Q: What does HSE06 give for a Sn-for-Nb substitution (next to 7 Mo and 1 Nb) in cubic Nb9Mo7 (space group Pm-3m) (1 in 18)?
A: The mean density of states in a window of roughly ±0.4 eV centred on EF is 0.634 states/eV per atom.